| crystal | symmetry | method | remark | energy of mixing ΔE$_{mix}$ (reference states: Sr$_{2}$RuGa and Ca$_{2}$RuGa, both in space group R3m) [meV atom⁻¹] |
|---|---|---|---|---|
| SrCa3Ru2Ga2 | Cm | SOGGA11 | doubtful: it includes the strain energy of another functional's geometry | 0.201 |